Computed values

We ran rev-vdW-DF2 on tailed-C7 adsorbed on Ir(111) (tailed-C7: a ring of six bare carbon atoms with a seventh on it) and found that its shortest C–Ir bond length between adsorbate and surface is 1.87 Å and its longest C-C bond length in the adsorbate is 1.50 Å.